Simulation summary

Task: estimate the DFT (r2SCAN) result for ThGeN in P21/m, no. 11.
Answer: ε2^inter(3 eV) 11 and ε2^inter(5 eV) 11

Q: What does DFT (r2SCAN) give for In3AgLa3Ge2 in P-62m, no. 189?
A: The ε2^inter(3 eV) is 16 and the ε2^inter(5 eV) is 6.6.

Task: estimate the DFT (r2SCAN) result for InRh3La2 in R-3m, no. 166.
Answer: ε2^inter(3 eV) 18 and ε2^inter(5 eV) 8.4

Task: estimate the DFT (r2SCAN) result for GaBaSi in P63/mmc, no. 194.
Answer: ε2^inter(0.5 eV) 1.0, ε2^inter(0.75 eV) 2.1, ε2^inter(1 eV) 14, ε2^inter(1.25 eV) 10, ε2^inter(1.5 eV) 8.7 and ε2^inter(2 eV) 13

Q: What does DFT (r2SCAN) give for AuRh2Ba6 in C2/m, no. 12?
A: The ε2^inter(0.5 eV) is 36, the ε2^inter(0.75 eV) is 23, the ε2^inter(1 eV) is 20, the ε2^inter(1.25 eV) is 18, the ε2^inter(1.5 eV) is 11 and the ε2^inter(2 eV) is 9.3.

Task: estimate the DFT (r2SCAN) result for BiCu4Sr2As3 in P-4m2, no. 115.
Answer: ε2^inter(3 eV) 16 and ε2^inter(5 eV) 7.6

Q: What does DFT (r2SCAN) give for ScHf2NbN4 in P2/m?
A: The ε2^inter(3 eV) is 2.4 and the ε2^inter(5 eV) is 3.6.

Task: estimate the DFT (r2SCAN) result for Au4Zn4Sn in I4/m.
Answer: ε2^inter(3 eV) 6.8 and ε2^inter(5 eV) 4.1

Task: estimate the DFT (r2SCAN) result for AuCu in Imma, no. 74.
Answer: ε2^inter(3 eV) 7.0 and ε2^inter(5 eV) 4.8

Task: estimate the DFT (r2SCAN) result for MnCuZn2 in Fm-3m.
Answer: ε2^inter(0.5 eV) 11, ε2^inter(0.75 eV) 9.3, ε2^inter(1 eV) 7.4, ε2^inter(1.25 eV) 8.1, ε2^inter(1.5 eV) 18 and ε2^inter(2 eV) 6.4

Q: What does DFT (r2SCAN) give for TbAsSe in Pnma?
A: The ε2^inter(0.5 eV) is 16, the ε2^inter(0.75 eV) is 19, the ε2^inter(1 eV) is 14, the ε2^inter(1.25 eV) is 15, the ε2^inter(1.5 eV) is 16 and the ε2^inter(2 eV) is 16.

Q: What does DFT (r2SCAN) give for NiCo2YB in P4/mmm, no. 123?
A: The ε2^inter(3 eV) is 12 and the ε2^inter(5 eV) is 7.2.

Q: What does DFT (r2SCAN) give for GaZnScGe in Pmmm, no. 47?
A: The ε2^inter(3 eV) is 14 and the ε2^inter(5 eV) is 10.

Task: estimate the DFT (r2SCAN) result for Al9Sr4Ba in R-3m, no. 166.
Answer: ε2^inter(0.5 eV) 53, ε2^inter(0.75 eV) 45, ε2^inter(1 eV) 35, ε2^inter(1.25 eV) 25, ε2^inter(1.5 eV) 22 and ε2^inter(2 eV) 21

Task: estimate the DFT (r2SCAN) result for AuCu2Y6 in Immm, no. 71.
Answer: ε2^inter(0.5 eV) 77, ε2^inter(0.75 eV) 44, ε2^inter(1 eV) 34, ε2^inter(1.25 eV) 30, ε2^inter(1.5 eV) 27 and ε2^inter(2 eV) 16

Task: estimate the DFT (r2SCAN) result for PdCa3Sr in Pm-3m, no. 221.
Answer: ε2^inter(3 eV) 2.5 and ε2^inter(5 eV) 2.4

Task: estimate the DFT (r2SCAN) result for Ga3InPt4Ca2 in P-4m2, no. 115.
Answer: ε2^inter(0.5 eV) 96, ε2^inter(0.75 eV) 59, ε2^inter(1 eV) 43, ε2^inter(1.25 eV) 31, ε2^inter(1.5 eV) 23 and ε2^inter(2 eV) 17

Task: estimate the DFT (r2SCAN) result for LaPt2Ge in Pnma.
Answer: ε2^inter(3 eV) 15 and ε2^inter(5 eV) 9.1

Q: What does DFT (r2SCAN) give for Pd3Mo in R-3m, no. 166?
A: The ε2^inter(3 eV) is 16 and the ε2^inter(5 eV) is 6.5.

Q: What does DFT (r2SCAN) give for MnWVTi in F-43m, no. 216?
A: The ε2^inter(0.5 eV) is 74, the ε2^inter(0.75 eV) is 35, the ε2^inter(1 eV) is 22, the ε2^inter(1.25 eV) is 21, the ε2^inter(1.5 eV) is 25 and the ε2^inter(2 eV) is 36.

Q: What does DFT (r2SCAN) give for Mg4CaSi3 in P4/mmm, no. 123?
A: The ε2^inter(0.5 eV) is 1.1, the ε2^inter(0.75 eV) is 0.99, the ε2^inter(1 eV) is 1.7, the ε2^inter(1.25 eV) is 3.9, the ε2^inter(1.5 eV) is 8.1 and the ε2^inter(2 eV) is 14.

Q: What does DFT (r2SCAN) give for AuAg2Pd in F-43m, no. 216?
A: The ε2^inter(3 eV) is 8.2 and the ε2^inter(5 eV) is 3.9.

Q: What does DFT (r2SCAN) give for SnCu5P in P4/mmm, no. 123?
A: The ε2^inter(0.5 eV) is 52, the ε2^inter(0.75 eV) is 35, the ε2^inter(1 eV) is 21, the ε2^inter(1.25 eV) is 13, the ε2^inter(1.5 eV) is 13 and the ε2^inter(2 eV) is 12.

Task: estimate the DFT (r2SCAN) result for BaLaCuSi3 in Fmmm.
Answer: ε2^inter(3 eV) 16 and ε2^inter(5 eV) 8.7